According to BEEF-vdW on rev-vdW-DF2 geometries, an ordered monolayer of the alcohol C8H18O (R-OH → RO* + H*, R = octyl, H* on a surface anion) on bare rutile SnO2(110) (3.11 molecules per nm², 2 per cell) (remark: not checked against measurements; sensitive to the slab's thickness) has an average reaction energy per adsorbate (uncoated surface and gas as reference, negative = favourable) of -1.74 eV.
According to r2SCAN ΔSCF, the nearest metal to an H on metal at an O vacancy holding one H (charge -1; with two electrons trapped on metals) in a-In–Ga–Zn–O with cation ratio In:Ga:Zn = 1:3:6 (remark: not checked against measurements; a learned potential made the glass; some sites may ionize in a larger cell; some sites include a lasting rearrangement of the glass; most sites are probably less stable than at charge +1) has a 1σ of the Zn 2p CLS (N = 16 sites with Zn as that atom) of 0.25 eV.
At the r2SCAN+rVV10 level, a Cl atom (bonded to Si and Co of the surface; one of 2 alike) of reacted SnCl4 (split into Cl2Sn (on Co and Si) and 2 × Cl (on Co and Si)) on bare CoSi2(111), ending in a Si-Co-Si trilayer (coverage 0.91 per nm²) (remark: other products may be lower) shows a r(Cl_ads–Si_surf) of 2.21 Å, a r(Cl_ads–Co_surf) of 2.41 Å and a z coordinate relative to the highest non-hydrogen atom of the slab without adsorbate of 1.7 Å.
According to r2SCAN with half a core hole, an O atom (neighbours Ga at 1.79 Å (which has 4 O), In at 2.02 Å (5 O), In at 2.12 Å (6 O)) in amorphous In-Ga oxide (In:Ga = 1:2) (defect-free, quenched sample 3, 1 eV broadening, energy scale calibrated to ZnO's measured peak) (remark: not checked against measurements; a learned potential made the glass) has a maximum cross-section σ_max of the 1st of 3 O K-edge absorption peaks of 0.89 Mb, an O K-edge absorption cross section at the 2nd of 3 peaks of 0.81 Mb and a peak absorption cross section σ_peak at the oxygen K edge (3rd peak out of 3) of 1.08 Mb.
At the LAK on r2SCAN geometries level, an O atom (bonded to 2 Ga and 1 Zn; to 2 Ga and 2 Zn without the defect; 2.68 Å from the defect) at an O vacancy holding one H (charge +1; as H on metal; the missing O was bonded to 2 Ga and 2 Zn; nearest metals Ga at 2.2 Å, Zn at 2.4 Å, Ga at 2.4 Å, Zn at 2.6 Å and Ga at 3.5 Å) in a-Ga-Zn-O (cation ratio Ga:Zn = 2:1) (remark: such values missed their lab check; a learned potential made the glass) shows a ¹⁷O C_Q of 4.89 MHz.
According to a mean-field microkinetic model on r2SCAN+rVV10//rev-vdW-DF2 (worse than guessing on published processes), thermal, non-plasma ALD of ruthenium films on Ru(10-15) from the pentadienyl precursor Ru(dmpd)2, O2 and H2 in sequence (doses: 10 Pa for 2 s then 100 Pa for 10 s then 100 Pa for 10 s, with 5 s purges, dmpd: 2,4-dimethylpentadienyl) (remark: this model missed its lab check; every site acts as a step edge in the model; the precursor already loosens a ligand as it lands; the model has no sink for the precursor's carbon, so any that stays limits growth; no growth of Ru; that may be false, as this functional puts deposition too far uphill; a gap in growth may be false, as a full layer can jam in the model) has a net growth per cycle (GPC) of Ru at 100 °C of 0.0077 atoms/nm².
At the DFT-PBEsol level, Mg_2/SiO2(101) (α-cristobalite, 2.4 OSiMe3 nm⁻², 2.4 OH nm⁻²) (most stable configuration found, no reaction with the surface) (remark: the same calculation in r2SCAN+rVV10 missed its lab check; an atom lies within the surface) shows an energy per atom above the bulk-metal reference of 1.55 eV and a mean adsorption energy per atom relative to free atoms (positive = exothermic) of 0.17 eV.
At the DFT-r2SCAN level, cleavage through a sheet of Mn on Mo sites in the (100) plane of Mo (space group Im-3m) (2.52 Mn per nm² or 1 per 4 primitive cells of the plane, neutral cell, cut between atomic planes 1.58 Å apart) (remark: r2SCAN probably overstates the clean faces' magnetism) shows a largest magnetic moment on any atom after complete rigid separation of 3.96 Bohr magnetons.
At the RPBE + harmonic transition-state theory on rescaled r2SCAN geometries and vibrations level, boron interstitial migration in ZrC (zirconium(IV) carbide) (space group Fm-3m) (remark: not checked against measurements; most of the impurity would be trapped at vacancies, so a measured diffusivity would be lower) shows a log10 of the diffusion coefficient in m²/s at 100 °C of -13.3, a log10 of the diffusion coefficient in m²/s at 400 °C of -10.4, a log10 of the diffusion coefficient in m²/s at 800 °C of -9.1, an apparent activation energy of the diffusion coefficient at 400 °C of 0.47 eV and a log₁₀ of the diffusivity prefactor in m²/s at 400 °C of -6.9.
At the DD-PBE0 on HSE06 geometries level, silicon at the lanthanum position next to the oxygen vacancy in A-type lanthanum sesquioxide (net charge 0, electron spin 1/2, host O site with 4 bonds to La averaging 2.39 Å, symmetry close to Cs) (remark: this charge is never the stable one) shows a total spin-up minus spin-down population of the La atoms of 0.62 electrons, a total spin-up minus spin-down population of the O atoms of 0.36 electrons and a total spin-up minus spin-down population of the Si atoms of 0.02 electrons.
According to DFT-HSE06, boron at a substitutional site next to sulfur at a substitutional site in Ge (germanium) (overall spin moment 0 μB when the defect charge is +1, 1 μB when it is 0) (remark: such values missed their lab check) has an energy released on relaxing charge state +1 from the equilibrium geometry of charge state 0 to its own of 0.26 eV, a dimensionless Huang–Rhys coupling constant S for the defect relaxing in charge state +1 from its charge 0 geometry of 18, an effective vibrational quantum ħΩ at charge +1 along the generalized coordinate Q between charge states +1 and 0 of 15 meV, an energy released on relaxing charge state 0 from the equilibrium geometry of charge state +1 to its own of 0.09 eV, a dimensionless Huang–Rhys coupling constant S for the defect relaxing in charge state 0 from its charge +1 geometry of 7.3 and an effective vibrational quantum ħΩ at charge 0 along the generalized coordinate Q between charge states +1 and 0 of 13 meV.
According to rev-vdW-DF2, CH3 adsorbed on Al/Ni-terminated NiAl(110) precovered with 2.4 dmap per nm² (1.64 nm² cell, dmap: 1-dimethylamino-2-propoxide) (remark: this method missed its lab check on clean surfaces; the layer rearranges into a lower form than its reference) has an adsorption energy E_ads (negative = bound) of -1.55 eV.